Compound, Space group, Case, Functional, Result
Ir2Ga2Si, P-3m1, 193Ir Mössbauer spectrum, r2SCAN meta-GGA, QS(Ir) -0.38 mm/s; Vzz(Ir) -2.45 ×10²¹ V/m²; iridium electric field gradient (EFG) asymmetry parameter 0.00
Cs4Au6S5, P31m, 197Au Mössbauer spectrum, r2SCAN+rVV10, QS(Au) -5.73 mm/s; Vzz(Au) -54.0 ×10²¹ V/m²; gold electric field gradient (EFG) asymmetry parameter 0.08